* intermediate in the aqueous cleavage of the Zn-O bond of Zn(OH)(H2O)2-OZn(OH)(H2O)2 (a cluster model of an oxide of In, Ga, Zn or Sn, such as IGZO or ITO) by NH2OH (by its O), 3 further explicit waters, etchant at 1 mol/L, a path on which the metal first binds the new group; at this point: with the bond whole and a new group other than water on the metal: ωB97M-V/SMD//B3LYP-D4 Zn-O Wiberg bond order (bond to the leaving group) 0.18, intrinsic atomic orbital charge on the central Zn 1.54 e, intrinsic atomic orbital charge on the leaving O -1.17 e